Simulation summary

According to harmonic transition-state theory on optB88-vdW//rev-vdW-DF2, Si₂H₆_ads + Cl_ads → SiH₃SiH₂_ads + HCl_ads on the Si termination of hexagonal MoSi₂(101̄1) (remark: the same calculation in rev-vdW-DF2 missed its lab check on barriers; a bond is so stretched that an adsorbate may be little more than its pieces) has a log10 kb (s⁻¹ per site, unit coverages) at 300 °C of 2.8.
According to harmonic transition-state theory on RPBE//rev-vdW-DF2, the reaction SiCl₃CH₂CHCH₂* → CH₂CHCH₂* + SiCl₃* on Si-terminated MnP-type RhSi(011) (axes b < a < c) has a log10 kb (s⁻¹ per site, unit coverages) at 300 °C of -3.4 and a base-10 logarithm of the reactive sticking coefficient at 300 °C of -18.9.
At the harmonic transition-state theory on rev-vdW-DF2 level, the reaction H2O* + O* → 2 OH* on Si-terminated tetragonal WSi2(112) (remark: this method missed its lab check on barriers; the surface itself rearranges) shows a log10 kb (s⁻¹ per site, unit coverages) at 300 °C of 1.0.
According to harmonic transition-state theory on RPBE//rev-vdW-DF2, the reaction of adsorbed Al(CH₃)₃ with adsorbed WCl₅ to form adsorbed Al(CH₃)₃Cl and WCl₄ on W(110) (remark: a bond is so stretched that an adsorbate may be little more than its pieces; only an estimate, as no saddle converged) has a log10 kb (s⁻¹ per site, unit coverages) at 300 °C of 3.2.
At the harmonic transition-state theory on RPBE//rev-vdW-DF2 level, the reaction PH3* → PH2* + H* on Mo(110) (remark: no saddle, as the path falls straight to the products; a reactant or product has no intact minimum; further bonds break past the saddle) shows a log10 kb (s⁻¹ per site, unit coverages) at 300 °C of 4.3.
According to harmonic transition-state theory on RPBE//rev-vdW-DF2, the reaction MoO2(NH3)Cl2* → MoO2Cl2* + NH3* on Mo/N-terminated β-Mo2N(001) (remark: the program warned about an electronic state; a lower minimum than the products' lies just after the saddle) has a log10 kb (s⁻¹ per site, unit coverages) at 300 °C of 7.4.
At the harmonic transition-state theory on optB88-vdW//rev-vdW-DF2 level, Me-amd* + SiI₃* formation from SiI₃N(C(CH₃)(NCH₃))(CH₃)* on (111)-oriented, Si-terminated CoSi₂ (Me-amd: N,N'-dimethylacetamidinate) (remark: the same calculation in rev-vdW-DF2 missed its lab check on barriers; only an estimate, as no saddle converged) shows a log10 kb (s⁻¹ per site, unit coverages) at 300 °C of -5.3 and a base-10 logarithm of the reactive sticking coefficient at 300 °C of -5.5.
According to harmonic transition-state theory on RPBE//rev-vdW-DF2, the dissociation of adsorbed CF₂O into adsorbed CFO and F on Rh(111) (remark: no saddle was found on the path) has a log10 kb (s⁻¹ per site, unit coverages) at 300 °C of 7.1 and a base-10 logarithm of the reactive sticking coefficient at 300 °C of -7.1.